First-principles data

formula & case & method & remark & result \\
\hline
bilayer of GaSe-type In2SeTe (Se-In-In-Te from the bottom) in AbbA CaaC stacking & site order: bottom to top, uppercase = anion & HSE06 on r2SCAN+rVV10 geometries & not checked against measurements & E$_{VBM}$ relative to the top-surface vacuum level, at k = Γ + 0.15(K − Γ) -5.551 eV; fraction of the VBM state localized on layer 1 from the bottom 60 %; fraction of the VBM state localized on layer 2 from the bottom 40 %; E$_{CBM}$ at Γ w.r.t. the vacuum above the top surface -4.027 eV; proportion of the conduction-band-edge state localised in layer 1 from the bottom 37 %; proportion of the conduction-band-edge state localised in layer 2 from the bottom 63 % \\
gallium mononitride (GaN) & cadmium–silicon complex ($\mathrm{Cd_{Ga}}$–$\mathrm{Si_{Ga}}$), charge +1, spin 1/2, about C1 symmetry, nucleus: Cd with 4 N at 2.13 to 2.27 Å, part of the defect, 2.27 Å from the atom with the most spin & r2SCAN on HSE06 geometries & the isotropic part lacks core polarization & isotropic part of the hyperfine interaction with cadmium-111 286 MHz; axial part (A∥ − a$_{iso}$)/2 of the cadmium-111 hyperfine interaction -34.9 MHz \\